Computed values

PbAl2O4 (lead aluminum oxide) [P6_322, No. 182]
functional: DFT (PBEsol)
remark: without LO-TO splitting
highest zone-center phonon: 987 cm⁻¹

Mg2HgZn5Se8 (magnesium mercury zinc selenide) [P3m1, No. 156], +3% strain applied along the [11-20] axis
functional: SevenNet-0 (machine-learned potential)
lowest optical phonon at the zone centre (negative if imaginary): 15.83 cm⁻¹